Computed values

r²SCAN on HSE06 geometries gives Al substituting for Ga paired with a vacant Ga site in wurtzite GaN [No. 186] (charge -2, spin 1/2, about C1 symmetry, nucleus: Ga with 4 N at 1.92 to 1.97 Å, 1.92 Å from the atom with the most spin) an e²qQ/h for ⁶⁹Ga of 13.8 MHz and a net spin within the atom's Voronoi cell of -0.006 electrons.